{"compound": "YPdBC", "system": "film, in (100) orientation,, film thickness ~9 Å, plane indexed on the ordered lattice, Cu replacing the outermost Pd atoms", "method": "PBEsol", "mean nearest-neighbour distance [Å]": 1.858, "out-of-plane distance between the outermost atoms [Å]": 7.280, "nearest-neighbour distance from a substitution site to the rest of the slab [Å]": 2.131}
{"compound": "CuInS2", "space_group": "Pna21", "system": "(010) surface, 7.7 Å film", "method": "HSE06", "mean nearest-neighbour distance [Å]": 2.319, "extent of the slab's atomic coordinates along the surface normal [Å]": 6.355, "shortest interatomic distance [Å]": 2.234}
{"compound": "SbS2", "space_group": "C2/m", "system": "sheet, 2 layers", "method": "HSE06+D3", "mean nearest-neighbour distance [Å]": 2.291, "out-of-plane distance between the outermost atoms [Å]": 7.641, "mean interlayer distance [Å]": 5.216}
{"compound": "TiCoAl", "space_group": "Cmcm", "system": "(010) surface, 10.4 Å film", "method": "r2SCAN", "mean nearest-neighbour distance [Å]": 2.466, "extent of the slab's atomic coordinates along the surface normal [Å]": 8.240, "shortest interatomic distance [Å]": 2.420}
{"compound": "Mg4Rh2Ag3 (10-10) surface", "space_group": "#164", "system": "t_film = 15.4 Å", "method": "r2SCAN", "mean nearest-neighbour distance [Å]": 2.670, "extent of the slab's atomic coordinates along the surface normal [Å]": 14.26, "shortest interatomic distance [Å]": 2.515}
{"compound": "TiMo2Al", "space_group": "F-43m", "system": "(110) surface, 11.0 Å film", "method": "r2SCAN", "mean nearest-neighbour distance [Å]": 2.648, "extent of the slab's atomic coordinates along the surface normal [Å]": 9.064, "shortest interatomic distance [Å]": 2.538}
{"compound": "Sc2PBi (11-20) surface", "space_group": "#160", "system": "t_film = 7.4 Å", "method": "r2SCAN", "mean nearest-neighbour distance [Å]": 2.633, "extent of the slab's atomic coordinates along the surface normal [Å]": 6.239, "shortest interatomic distance [Å]": 2.527}
{"compound": "ε-InSe", "space_group": "P-6m2", "system": "sheet, 1 layer", "method": "r²SCAN+D3(BJ)", "mean nearest-neighbour distance [Å]": 2.645, "out-of-plane distance between the outermost atoms [Å]": 5.335, "a-axis lattice constant [Å]": 4.016}